With LAK on r2SCAN geometries, we obtain for an O atom (bonded to 1 In, 2 Ga and 1 Zn; 3.41 Å from the defect) at an O vacancy (charge +2; the missing O was bonded to 3 In and 1 Zn; nearest metals In at 2.2 Å, In at 2.3 Å, In at 2.6 Å, Zn at 2.7 Å and Ga at 3.1 Å) in amorphous InGaZnO4 generated with a cooling rate of 3 K/ps (remark: such values missed their lab check; a learned potential made the glass; the sign means little, as η is near 1) an oxygen-17 quadrupolar coupling C_Q of 2.11 MHz.